Simulation summary

amorphous InGaZnO4, O atom (bonded to 1 In and 3 Zn; 3.18 Å from the defect) at interstitial H (charge +1; as a hydroxyl; nearest metals Zn at 2.3 Å, Ga at 2.4 Å, Zn at 2.8 Å, In at 3.0 Å and Ga at 3.1 Å)
functional: r2SCAN meta-GGA
remark: such values missed their lab check; a learned potential made the glass; the structure isn't a minimum in HSE06; includes a lasting rearrangement of the glass
quadrupole coupling C_Q of ¹⁷O: 1.68 MHz
field-gradient asymmetry η: 0.36